amorphous InGaZnO4 of low density (5.24 g/cm³), In atom (neighbours O at 2.08, 2.16, 2.17 and 2.20 Å; nearest metal In at 2.93 Å; 2.22 Å from the defect) with the most spin in its sphere at an O vacancy (charge +1; the missing O was bonded to 1 In and 2 Zn; nearest metals Zn at 2.0 Å, In at 2.2 Å, Zn at 2.9 Å, Ga at 3.1 Å and Ga at 3.3 Å); r²SCAN (remark: not checked against measurements; a learned potential made the glass; it may ionize in a larger cell; this method's Ga and In couplings were 30 to 70% too small in two measured radicals; the isotropic part lacks core polarization; this form is never the stable one in HSE06); isotropic ¹¹⁵In HFCC 3461 MHz; ¹¹⁵In hyperfine coupling tensor principal component (smallest in magnitude) 3421 MHz; middle eigenvalue of the In-115 hyperfine matrix (ordered by magnitude) 3423 MHz; A_max(¹¹⁵In) (hyperfine principal value of largest magnitude) 3539 MHz